Crystal; Space group; System; Method; Remark; Result
Zr4SiGe3; Pm; -; PET-MAD-S 1.6 (machine-learned potential); -; "G_H 68.61 GPa; aggregate Young's modulus Y (VRH) 171.9 GPa; highest Γ-point phonon frequency of the simulation cell 322.7 cm^-1; alloy formation enthalpy from the Pnma parent compounds ZrSi and ZrGe 6.245 meV per atom; Voigt-Reuss-Hill Poisson ratio ν_VRH 0.253; isotropic aggregate V_P 5.513 km/s"
InGaAl2B2Sb6; Cm; -; HSE; -; cell volume per atom 26.3 Å³ per atom
Ti₄C₂GeZn; P6̄m2; with the lattice vectors of Ti₄C₂GeSn; HSE; -; mean density of states in a window of roughly ±0.2 eV centred on E_F 0.327 states/eV per atom
platinum germanide (PtGe₂); Pnnm; under uniaxial strain of +3.6% in the [001] direction; r²SCAN; -; frequency of the lowest Γ-point optical mode (negative values denote imaginary frequencies) 81.08 cm^-1
potassium rubidium thallium iodide (K₂RbTlI₄); P2/m; -; GGA-PBEsol; -; "frequency of the lowest Γ-point optical mode (negative values denote imaginary frequencies) 22.57 cm^-1; mean clamped-ion dielectric constant 3.494; isotropically averaged refractive index n(λ → ∞) 1.869"
barium strontium telluride (Ba₄SrTe₅); R3̄m; under uniaxial strain of +3.6% in the [0001] direction; GGA-PBEsol; without LO-TO splitting; highest Γ-point phonon frequency 145 cm^-1
LiAgCdSiSe₃Te; P1; -; r²SCAN; -; "harmonic mean of the directional hole effective masses 0.903 m₀; highest Γ-point phonon frequency of the simulation cell 413.5 cm^-1; alloy formation enthalpy from the Cm parent compounds Ag₂CdSiSe₃Te and Li₂CdSiSe₃Te -2.340 meV per atom"
body-centered cubic Li; -; +2.4% [001] uniaxial strain, lateral dimensions fixed; HISS; -; "mean density of states in a window of roughly ±0.2 eV centred on E_F 0.398 states/eV per atom; mean magnitude of the group velocity on the Fermi surface 10.35 10⁵ m/s; strain-induced change in total energy 0.345 meV per atom; tension-positive uniaxial stress 0.299 GPa"